Compound & System & Theory & Remark & Result \\
\hline
surface reaction O$_{3}$_ads → O$_{2}$_ads + O_ads on Rh(211) with 2.8 × 10¹⁴ cm⁻² of preadsorbed CH$_{2}$CHCH$_{2}$ & slab area 1.07 × 10⁻¹⁴ cm² per cell & optB88-vdW//rev-vdW-DF2 & the same calculation in rev-vdW-DF2 missed its lab check on clean surfaces' barriers; an adsorbed state may be short-lived; it may split as it lands; the layer rearranges into a higher form than its reference, and a lower one may exist; no saddle, as the path falls straight to the products; the top lies below the separated reactants or products & activation energy along the proposed path, from the adsorbed reactant -0.05 eV \\
loss of the CH$_{3}$C(O)CHC(CH$_{2}$)O ligand from adsorbed Ir(CH$_{3}$C(O)CHC(CH$_{2}$)O)(CO)$_{2}$, giving Ir(CO)$_{2}$* + CH$_{3}$C(O)CHC(CH$_{2}$)O*, on Ir(100) & - & r2SCAN+rVV10//rev-vdW-DF2 & the same calculation in rev-vdW-DF2 missed its lab check; no saddle was found on the path & activation energy along the proposed path, from the adsorbed reactant 0.55 eV \\
reaction Al(N(CH3)2)(Cp)* → Al(Cp)* + N(CH3)2* on Al/Cu-terminated η2-CuAl(001) (axes b < c < a) & - & rev-vdW-DF2 & this method missed its lab check; no saddle was found on the path & activation energy along the proposed path, from the adsorbed reactant 0.78 eV \\
Si$_{2}$H$_{6}$(a) → SiH$_{3}$SiH$_{2}$(a) + H(a) on Si-terminated NbSi$_{2}$(10-12) predosed to a coverage of 9.1 Cl atoms/nm² & slab area 1.53 × 10⁻¹⁴ cm² per cell & RPBE//rev-vdW-DF2 & the surface itself rearranges; the layer rearranges into a lower form than its reference; an adsorbed state may be short-lived; it may split as it lands; the layer has a lower arrangement that the search missed; counts from the reactant's rearranged layer; the top may be too high, as its layer is in a higher form than the reactant's; the search may have missed a lower arrangement of the layer; may include a further rebuilding of the surface; the barrier may be far too high, as the top wasn't joined to the reactant; getting through the layer probably has a higher barrier; no saddle, as the path falls straight to the products; the reactant is unbound in this method, so this means little & activation energy along the proposed path, from the adsorbed reactant 1.79 eV \\
reaction cyclo[C(CH3)CH(Si)CHCHCH]* → (MeCp)* + Si* on Sc/Si-terminated ScSi(010) (axes c < a < b) & - & r2SCAN+rVV10//rev-vdW-DF2 & the same calculation in rev-vdW-DF2 missed its lab check; no saddle, as the path falls straight to the products & activation energy along the proposed path, from the adsorbed reactant 0.11 eV \\
formation of Al(CH$_{3}$)$_{2}$* and Cl* from Al(CH$_{3}$)$_{2}$Cl* on the Al/Ni-terminated NiAl(110) slab with PF$_{3}$ preadsorbed at a surface density of 3.2 nm⁻² & slab area 0.94 × 10⁻¹⁴ cm² per cell & rev-vdW-DF2 & this method missed its lab check on clean surfaces' barriers; it may split as it lands; no saddle was found on the path & activation energy along the proposed path, from the adsorbed reactant 0.12 eV \\
the reaction IrF* → Ir* + F* on Al/Ir-terminated IrAl(110) precovered with 15.6 Al per nm² & 1.02 nm² cell & rev-vdW-DF2 & this method missed its lab check on clean surfaces' barriers; no saddle, as the path falls straight to the products & activation energy along the proposed path, from the adsorbed reactant 0.22 eV \\
transformation of surface-bound Hf(NH)F₃ into surface-bound Hf(HF)NF₂ on the hafnium/nitrogen-terminated (100) face of HfN & - & rev-vdW-DF2 & this method missed its lab check; probably too high; no saddle, and the path may rise further & activation energy along the proposed path, from the adsorbed reactant 3.00 eV \\
CH$_{3}$CCH$_{2}$(ads) → CH$_{3}$CCH(ads) + H(ads) on Ti$_{5}$Si$_{3}$(0001) with mixed Si/Ti termination & - & optB88-vdW//rev-vdW-DF2 & the same calculation in rev-vdW-DF2 missed its lab check; the program warned about an electronic state; no saddle, as the path falls straight to the products & activation energy along the proposed path, from the adsorbed reactant 0.09 eV \\
reaction Co(tmeda)Cl2* → Co(tmeda)Cl* + Cl* on Co/Si-terminated CoSi(100) precovered with 2.6 N(CH3)2 per nm² & 1.56 nm² cell, tmeda: tetramethylethylenediamine & r2SCAN+rVV10//rev-vdW-DF2 & the same calculation in rev-vdW-DF2 missed its lab check on clean surfaces' barriers; the energy of spin polarization is rev-vdW-DF2's; an adsorbed state may be short-lived; no saddle was found on the path; the slab's lower magnetic state isn't used & activation energy along the proposed path, from the adsorbed reactant 0.37 eV \\
decomposition of AlH$_{3}$(N(CH$_{3}$)$_{3}$)* into AlH$_{2}$(N(CH$_{3}$)$_{3}$)* and H* on Ru(0001) with a preadsorbed Cl layer of 5.9 nm⁻² & slab area 1.02 × 10⁻¹⁴ cm² per cell & r2SCAN+rVV10//rev-vdW-DF2 & the same calculation in rev-vdW-DF2 missed its lab check on clean surfaces' barriers; no saddle, as the path falls straight to the products & activation energy along the proposed path, from the adsorbed reactant 0.00 eV; highest energy on the proposed pathway, relative to the vapour-phase reactant -3.97 eV \\
the reaction N2O* → N2* + O* on Mo(110) precovered with 4.5 N(CH3)2 per nm² & 1.12 nm² cell & optB88-vdW//rev-vdW-DF2 & the same calculation in rev-vdW-DF2 missed its lab check on clean surfaces' barriers; an adsorbed state may be short-lived; it may split as it lands; the barrier may be far too high, as the path may not begin at the reactant's lowest pose; the barrier may be far too high, as the top wasn't joined to the reactant; no saddle, as the path falls straight to the products & activation energy along the proposed path, from the adsorbed reactant 0.28 eV \\
the reaction Pt(CH3)2(CO)2* → Pt(CH3)2(CO)* + CO* on Si-terminated PtSi(011) (axes b < a < c) precovered with 5.7 I per nm² & 1.58 nm² cell & r2SCAN+rVV10//rev-vdW-DF2 & the same calculation in rev-vdW-DF2 missed its lab check on clean surfaces' barriers; the surface itself rearranges; the barrier may be too high, as the path starts above the reactants' lowest state; no saddle was found on the path & activation energy along the proposed path, from the adsorbed reactant 0.99 eV \\
SiH$_{2}$Cl$_{2}$* → SiHCl$_{2}$* + H* on Ni/Si-terminated NiSi(111) with 1.9 (Cp) per nm² already adsorbed & slab area 1.54 × 10⁻¹⁴ cm² per cell & RPBE//rev-vdW-DF2 & an adsorbed state may be short-lived; getting through the layer probably has a higher barrier; no saddle, as the path falls straight to the products; the reactant is unbound in this method, so this means little & activation energy along the proposed path, from the adsorbed reactant 0.07 eV \\
TaI$_{5}$* ⟶ TaI$_{4}$* + I* on a 5.7 nm⁻² I-precovered, Al-terminated Al$_{3}$Ta(110) surface & slab area 1.4 × 10⁻¹⁴ cm² per cell & r2SCAN+rVV10//rev-vdW-DF2 & the same calculation in rev-vdW-DF2 missed its lab check on clean surfaces' barriers; the layer rearranges into a higher form than its reference, and a lower one may exist; no saddle was found on the path & activation energy along the proposed path, from the adsorbed reactant 0.61 eV \\
the reaction Co(cyclo[C(CHCH3)CHCHCHCH])(EtCp)* → Co(EtCp)* + cyclo[C(CHCH3)CHCHCHCH]* on Al/Co-terminated CoAl(110) & - & RPBE//rev-vdW-DF2 & may include the slab's own magnetism; no saddle, as the path falls straight to the products; the top lies below the separated reactants or products & activation energy along the proposed path, from the adsorbed reactant -0.40 eV \\